First-principles data

SnHf2Se6, substitutional vanadium impurity at the Sn site in a sheet, 1 in 4 | LDA | ionization potential (IP): 6.05 eV